At the DFT-r2SCAN level, a sheet of MoSSe (lattice fixed to that of GeSSe) (remark: doubtful) shows an electronic DOS in a window of about ±0.2 eV centered on the Fermi energy of 0.377 states/eV per atom.
According to DFT-PBE, alpha-gallium orthophosphate (-0.75% biaxial strain parallel to (0001)) has a unit-cell edge length a of 4.972 Å, a c of 11.30 Å, a crystal density of 3.391 g/cc, a ⟨dNN⟩ of 1.596 Å, a minimum distance from P to its nearest neighbors of 1.547 Å and a maximum distance from P to its first-shell neighbors of 1.547 Å. When unstrained GaPO4 (P3121) is measured, a = 4.903, c = 11.051 Å (291 K, powder X-ray diffraction). When unstrained GaPO4 (trigonal, P3121) is measured, the density is 3.567 g/cm³.
According to PET-OMat-S (machine-learned potential), HfMnSi2 (Pmn21) has a Hill shear modulus of 81.47 GPa and a Hill Young's modulus EH of 206.5 GPa.
According to rev-vdW-DF2, CdCl2-type nickel diiodide (R-3m) (remark: not the ground state; without LO-TO splitting) has an ω_max(Γ) of 161 1/cm.